{"formula": "CoAg2Sn4", "sg": "C2/m", "xc": "optPBE-vdW", "energy of formation [eV/atom]": 0.01}
{"formula": "PbSrAsBr", "sg": "R3m", "xc": "hybrid DFT (HSE06)", "calculated smallest direct gap [eV]": 1.811, "median energy of the optical transitions [eV]": 4.536}